Q: What does HISS+SOC give for Zr2PtGe [P21/m]?
A: The density of states within about 0.2 eV of the Fermi level is 0.485 states/eV per atom.

Q: What does EV93 give for a Heusler ErAu2In(110) slab (t_film = 4.9 Å)?
A: The density of states within about 0.2 eV of the Fermi level is 1.280 states/eV per atom, the spin polarisation near the Fermi level is -69.35 % and the largest spin moment on one atom is 2.393 μB.

Task: estimate the LDA result for the (110) surface of V2In [I4/mmm] (11.2 Å film).
Answer: density of states within about 0.2 eV of the Fermi level 1.103 states/eV per atom

Q: What does HSE12s give for Ba2In3Bi2 [C2/m]?
A: The density of states within about 0.2 eV of the Fermi level is 0.397 states/eV per atom.